Computed values

According to DFT (r2SCAN), Sr2CaPd2 (P4/mbm) has a N_4d(E_F) of Sr in states/(eV·Sr atom) of 0.27, a N_3d(E_F) of Ca in states/(eV·Ca atom) of 0.20 and a N_4d(E_F) of Pd in states/(eV·Pd atom) of 0.054.

According to r2SCAN+rVV10, YHI2 (R3m) has a DOS effective mass m_d* of the conduction band of 4.0 m₀, a CB effective density of states at 300 K of 2e+20 per cm³, a gap to the next-higher conduction band of 0.50 eV, a hole effective mass of 1.1 m₀, a m_dh* of 1.8 m₀ and a N_V (300 K) of 6.1e+19 per cm³.

According to r2SCAN+rVV10, LiTlDyCl5 (C2/c) has a ΔE_f of -2.17 eV per atom.

According to DFT (r2SCAN), CoIrGa2 (P4/mmm) has a DOS at E_F with SOC of 0.21 per eV per atom.

At the DFT (r2SCAN) level, Li2BaZrF8 (I-4) shows a calculated minimum vertical gap between the valence and conduction bands of 6.87 eV.

At the DFT (r2SCAN) level, Y2RuZn4 (P4/nmm) shows a resistivity–mean free path product along the worst axis of 63.9 ×10⁻¹⁶ Ω m².

At the DFT (r2SCAN) level, Nb2FeGa3 (P63/mmc) shows a nearest-neighbour Fe–Ga distance of 2.49 Å and a nearest-neighbour Nb–Ga distance of 2.92 Å.

According to DFT (r2SCAN), Hf2Fe5AlB2 (P4/mbm) has a resistivity–mean free path product along the worst axis of 37.9 ×10⁻¹⁶ Ω m² and a charge-current spin polarization P_j of 44 %.

According to r2SCAN+rVV10, C9H9ClO (Fdd2) has a mean C Bader volume of 9.9 Å3, a mean H Bader volume of 6.3 Å3, a mean O Bader volume of 16.7 Å3 and a mean Cl Bader volume of 30.9 Å3.

At the DFT (r2SCAN) level, Mg4Ir2SnGe (P-6m2) shows an electric field gradient V_zz at Sn of 33.8 ×10²¹ V/m², a quadrupole asymmetry parameter for tin of 0.00, an electric field gradient V_zz at Ge of 15.5 ×10²¹ V/m², a quadrupole asymmetry parameter for germanium of 0.00, an abs(C_Q) for Ge of 73.5 MHz and a highest-frequency Ge NQR line of 12.2 MHz.

According to DFT (r2SCAN), Sr3ZnIn3 (C2/m) has a resistivity–mean free path product along the worst axis of 49.7 ×10⁻¹⁶ Ω m².

At the DFT (r2SCAN) level, Mn2FeAs (F-43m) shows a calculated band gap of 0.00 eV.

According to r2SCAN+U shifted to the HSE06 gap, La4MgTi3O12 (P-1) has a long-wavelength refractive index of 2.29, an optical dielectric constant of 5.23, an optical constant n at 589 nm of 2.04, a long-wavelength Δn of 0.090, a double refraction for 589 nm light of 1.146 and a direct optical absorption onset E_onset at 1 μm⁻¹ of 1.64 eV.

At the r2SCAN+rVV10 shifted to the HSE06 gap level, K3NaCe3S8 (R-3m) shows a calculated onset energy in excess of the band gap E_g of 0.11 eV, a direct optical absorption onset E_onset at 10 μm⁻¹ of 2.28 eV, a coefficient of direct absorption for 589 nm light of 4.4 per μm and a photovoltaic efficiency limit of a 0.5 μm film from direct optical transitions of 20.4 %.

At the DFT (r2SCAN) level, PdCuZnGa (F-43m) shows a N_4d(E_F) of Pd in states/(eV·Pd atom) of 0.20, a N_3d(E_F) of Cu in states/(eV·Cu atom) of 0.083, a N_3d(E_F) of Zn in states/(eV·Zn atom) of 0.009, a N_4s(E_F) of Ga in states/(eV·Ga atom) of 0.079 and a N_4p(E_F) of Ga in states/(eV·Ga atom) of 0.42.

According to DFT (r2SCAN), Zr2Pd2AgAuIn2 (P-4m2) has an interband contribution to ε_2 at 3 eV of 13 and an interband contribution to ε_2 at 5 eV of 12.

According to DFT (r2SCAN), YSc4Rh5 (P4/mmm) has a dip position in the reflection spectrum of 430 nm and a reflectivity at the dip of 28 %.

According to DFT (r2SCAN), Ba2Pt4InSn3 (P-4m2) has a reflectance (λ = 450 nm) of 41 %, a reflectance (λ = 550 nm) of 63 %, a reflectance (λ = 633 nm) of 64 % and a reflectance (λ = 650 nm) of 64 %.

According to r2SCAN+rVV10, K2Cu2PdCl6 (C2/m) has a calculated band gap of 0.68 eV.

At the r2SCAN+rVV10 level, Y2Se2S (Immm) shows a DOS effective mass m_d* of the conduction band of 0.57 m₀, a CB effective density of states at 300 K of 1.1e+19 per cm³, a gap to the next-higher conduction band of 1.74 eV, a hole effective mass of 0.50 m₀, a m_dh* of 0.60 m₀ and a N_V (300 K) of 1.2e+19 per cm³.

According to DFT (r2SCAN), Al6Am4O12Te (I-43m) has a ΔE_f of -3.06 eV per atom.

At the r2SCAN+U+rVV10 level, In3CrCl6 (R-3c) shows a Curie-Weiss temperature θ_CW of 5.5 K.

At the DFT (r2SCAN) level, La2IrPd3Si4 (P-4m2) shows a ΔE_f of -0.96 eV per atom.

At the r2SCAN+rVV10 level, recoil-free γ-ray resonance absorption by neptunium-237 in Cs2LaNpSe4 (P-3m1) shows a Np Mössbauer isomer shift with respect to NpAl2 of 24 mm/s.